DFT results

Q: What does r²SCAN+U+rVV10 give for VF4 (I4/mmm)?
A: The magnetic moment per atom is 0.00 μB/atom.

Q: What does r²SCAN give for Ag5Fe3Al2S10 (Pm)?
A: The atomic volume is 21.0 Å^3/atom.

Task: estimate the r²SCAN+U result for Ca2NiMnO6 (R3) (element: Li).
Answer: average Li binding energy at interstitial sites 3.37 eV atom⁻¹, average lithium insertion voltage 3.37 V, volume increase of the Li-filled structure relative to the unfilled host 3.4 %, energy above the convex hull of competing phases when fully loaded with lithium 93 meV/atom and V_avg for Li intercalation 3.37 V

Q: What does PBE give for TiNbRu2 (P4/mmm)?
A: The atomic volume is 15.3 Å^3/atom.

Task: estimate the r²SCAN+U result for ZnMnO2 (Cm).
Answer: E_form -1.82 eV atom⁻¹

Task: estimate the r²SCAN result for VMn2Si6 (C222).
Answer: magnetic moment per atom 0.00 μB/atom

Q: What does r²SCAN give for TbCd3 (P63/mmc)?
A: The density ρ is 8.88 g/cm3, the decomposition energy ΔEd (compound minus competing phases) is -23 meV/atom and the electronic DOS g(EF) is 0.48 per eV per atom.

Q: What does r²SCAN+rVV10 give for BaFe2O4·H2O (Cm)?
A: The E_form is -1.83 eV atom⁻¹.